Computed values

NiCu [I4₁/amd, no. 141] by r2SCAN+rVV10 (remark: doubtful: it includes the strain energy of another functional's geometry) -> formation energy 0.1 eV/atom
W3Mo3SnGe [R3] by HSE06 (remark: doubtful: it includes the strain energy of another functional's geometry) -> formation energy 0.1 eV/atom